## Hf(cyclo[CCHCHCHCH])Cl3 adsorbed on Si-terminated HfSi(210) (axes b < c < a)
rev-vdW-DF2 results
Hf-C bond length of the adsorbed species: 2.62 Å
largest C-C bond length inside the adsorbate: 1.46 Å
longest Hf-Cl bond length in the adsorbate: 2.49 Å